Calculated properties

When MnAuInTe3 in Pnma is calculated with r²SCAN+rVV10, the computed VBM–CBM gap is 0.00 eV.

When NaAlMo$_2$O$_8$ in P-3m1 is calculated with r²SCAN, the computed VBM–CBM gap is 4.27 eV. Experimentally, NaAlMo2O8 (monoclinic, C2/c) has an optical gap of 4.5 eV (ceramic, diffuse reflectance).

When AlVCl$_6$ in C2/c is calculated with HSE, the computed VBM–CBM gap is 2.88 eV.

When HgGaSBr in P3m1 is calculated with HSE, the computed VBM–CBM gap is 1.32 eV.

We ran HSE on Pr3MoO7 in P212121 (remark: 4f levels left out) and found that its computed VBM–CBM gap is 1.99 eV.

When Sr$_2$FeTeO$_6$ in P-1 is calculated with HSE, the computed VBM–CBM gap is 1.95 eV.

We ran HSE on NaAg2MnBr6 in R3 and found that its computed VBM–CBM gap is 0.00 eV.

We ran HSE on Sr$_2$NiH$_6$ in Cmce and found that its computed VBM–CBM gap is 2.29 eV.

We ran r²SCAN+U on TiV(PO4)2 in P1 and found that its computed VBM–CBM gap is 0.78 eV.

When La2ZnSn in P21/m is calculated with r²SCAN, the computed VBM–CBM gap is 0.00 eV.

We ran HSE on KFeAlF6 in C2/c and found that its computed VBM–CBM gap is 4.32 eV.

When C$_{18}$H$_{32}$Cl$_2$N$_2$O$_4$ in P-1 is calculated with HSE, the computed VBM–CBM gap is 2.63 eV.

When AgMnUSe$_4$ in Imma is calculated with r²SCAN, the computed VBM–CBM gap is 0.00 eV.

When UFe4P12 in Im-3 is calculated with HSE, the computed VBM–CBM gap is 1.08 eV. Measurements on UFe4P12 (Im-3) find a band gap of 0.05 eV (filled skutterudite, single crystal, transport gap from exp(Eg/2kT) fit, resistivity vs temperature).

When LaRh3Zn2 in P6/mmm is calculated with r²SCAN, the computed VBM–CBM gap is 0.00 eV.

We ran HSE on Pr2GeBrCl in P3m1 (remark: 4f levels left out) and found that its computed VBM–CBM gap is 0.45 eV.

When SrPt$_2$Sb$_2$ in P4/nmm is calculated with HSE, the computed VBM–CBM gap is 0.00 eV. Experiment gives SrPt2Sb2 (phase not stated) a band gap of 0 eV (a metal, no gap).

We ran HSE on Tl$_2$AgI$_3$ in R-3 and found that its computed VBM–CBM gap is 3.08 eV.

We ran r²SCAN on Mg$_3$Rh$_5$P$_2$ in P4/mbm and found that its computed VBM–CBM gap is 0.00 eV.

We ran r²SCAN on ScAg$_6$Si$_2$ in P4/mmm and found that its computed VBM–CBM gap is 0.00 eV.

When V$_4$AgGaC$_2$ in P-6m2 is calculated with r²SCAN, the computed VBM–CBM gap is 0.00 eV.

When C$_{18}$H$_{12}$N$_2$O$_4$Zn in P-1 is calculated with HSE, the computed VBM–CBM gap is 3.96 eV.

When Sr$_2$(CO$_3$)$_2$Cl in C2/m is calculated with HSE, the computed VBM–CBM gap is 0.00 eV.

We ran r²SCAN on LaYAl2 in Amm2 and found that its computed VBM–CBM gap is 0.00 eV.